Simulation summary

Task: estimate the PBEsol result for BAs (F-43m) (in shear on (001) along [100], other stresses relaxed).
Answer: shear force per unit deformed area at 1.4% shear strain 2.10 GPa, shear force per unit deformed area at 3.5% shear strain 5.25 GPa, shear force per unit deformed area at 7% shear strain 10.4 GPa, shear force per unit deformed area at 10.5% shear strain 15.3 GPa, shear force per unit deformed area at 14% shear strain 19.5 GPa and shear force per unit deformed area at 17.5% shear strain 23.2 GPa

Task: estimate the r2SCAN result for ruthenium (Ru) (Fm-3m, cubic) (under a constant hydrostatic pressure of 8 GPa, in shear on (111) along [11-2], other stresses relaxed, stress and strain counted from the hydrostatic state).
Answer: shear force per unit deformed area at 1.4% shear strain 2.26 GPa, shear force per unit deformed area at 3.5% shear strain 5.50 GPa and shear force per unit deformed area at 7% shear strain 11.1 GPa

Task: estimate the PBEsol result for tantalum nitride (TaN) (P-62m, hexagonal) (ε-phase structure, in shear on (01-10) along [0001], other stresses relaxed).
Answer: shear force per unit deformed area at 1.4% shear strain 2.84 GPa, shear force per unit deformed area at 3.5% shear strain 7.07 GPa, shear force per unit deformed area at 7% shear strain 13.8 GPa, shear force per unit deformed area at 10.5% shear strain 19.8 GPa, shear force per unit deformed area at 14% shear strain 24.8 GPa and shear force per unit deformed area at 17.5% shear strain 28.6 GPa

Q: What does RPBE give for Fe (Im-3m) (in shear on (112) along [11-1], other stresses relaxed) (remark: functionals differ widely for this metal)?
A: The shear force per unit deformed area at 21% shear strain is 11.1 GPa.

Task: estimate the r2SCAN result for rhodium aluminide (RhAl) (Pm-3m, cubic) (in shear on (110) along [001], other stresses relaxed).
Answer: shear force per unit deformed area at 1.4% shear strain 1.72 GPa, shear force per unit deformed area at 3.5% shear strain 4.25 GPa, shear force per unit deformed area at 7% shear strain 8.10 GPa, shear force per unit deformed area at 10.5% shear strain 11.4 GPa, shear force per unit deformed area at 14% shear strain 14.1 GPa and shear force per unit deformed area at 17.5% shear strain 16.0 GPa

Q: What does RPBE give for nickel (Ni) (Fm-3m, cubic) (in shear on (110) along [001], other stresses relaxed) (remark: past the first instability in PBEsol)?
A: The shear force per unit deformed area at 17.5% shear strain is 18.7 GPa, the shear force per unit deformed area at 21% shear strain is 21.3 GPa, the shear force per unit deformed area at 24.5% shear strain is 23.4 GPa, the shear force per unit deformed area at 28% shear strain is 24.6 GPa, the shear force per unit deformed area at 29.4% shear strain is 24.8 GPa and the shear force per unit deformed area at 31.5% shear strain is 24.7 GPa.

Task: estimate the RPBE result for niobium nitride (NbN) (Fm-3m, cubic) (in shear on (001) along [100], other stresses relaxed) (remark: in r2SCAN the structure is unstable, or nearly so, even before it's strained).
Answer: shear force per unit deformed area at 1.4% shear strain 0.91 GPa, shear force per unit deformed area at 3.5% shear strain 2.53 GPa, shear force per unit deformed area at 7% shear strain 5.12 GPa, shear force per unit deformed area at 8.8% shear strain 6.08 GPa, shear force per unit deformed area at 10.5% shear strain 6.88 GPa and shear force per unit deformed area at 11.3% shear strain 7.00 GPa

Task: estimate the RPBE result for IrAl3 (P63/mmc, hexagonal) (Na3As-type structure, in shear on (11-20) along [1-100], other stresses relaxed).
Answer: shear force per unit deformed area at 1.4% shear strain 0.30 GPa, shear force per unit deformed area at 3.5% shear strain 0.87 GPa, shear force per unit deformed area at 7% shear strain 2.04 GPa, shear force per unit deformed area at 10.5% shear strain 2.96 GPa, shear force per unit deformed area at 14% shear strain 4.40 GPa and shear force per unit deformed area at 17.5% shear strain 5.49 GPa

Task: estimate the RPBE result for gallium phosphide (GaP) (F-43m, cubic) (in shear on (111) along [-1-12], other stresses relaxed).
Answer: shear force per unit deformed area at 21% shear strain 9.78 GPa, shear force per unit deformed area at 24.5% shear strain 10.8 GPa, shear force per unit deformed area at 28% shear strain 11.4 GPa, shear force per unit deformed area at 29.4% shear strain 11.5 GPa, shear force per unit deformed area at 31.5% shear strain 11.3 GPa and shear force per unit deformed area at 35% shear strain 10.5 GPa

Q: What does r2SCAN give for titanium dioxide (TiO2) (I41/amd, tetragonal) (anatase structure, in shear on (001) along [010], other stresses relaxed)?
A: The shear force per unit deformed area at 1.4% shear strain is 0.71 GPa, the shear force per unit deformed area at 3.5% shear strain is 1.78 GPa, the shear force per unit deformed area at 7% shear strain is 3.42 GPa, the shear force per unit deformed area at 10.5% shear strain is 4.72 GPa, the shear force per unit deformed area at 14% shear strain is 5.40 GPa and the shear force per unit deformed area at 17.5% shear strain is 5.73 GPa.

Task: estimate the r2SCAN result for purple plague (AuAl2) (Fm-3m, cubic) (fluorite-type structure, in shear on (001) along [110], other stresses relaxed) (remark: past the first instability in r2SCAN).
Answer: shear force per unit deformed area at 28% shear strain 11.8 GPa

Q: What does RPBE give for cobalt (Co) (P63/mmc, hexagonal) (in shear on (11-22) along [-1-123], other stresses relaxed)?
A: The shear force per unit deformed area at 1.4% shear strain is 1.56 GPa, the shear force per unit deformed area at 3.5% shear strain is 3.81 GPa, the shear force per unit deformed area at 7% shear strain is 7.05 GPa, the shear force per unit deformed area at 10.5% shear strain is 9.17 GPa, the shear force per unit deformed area at 12.2% shear strain is 9.62 GPa and the shear force per unit deformed area at 14% shear strain is 9.48 GPa.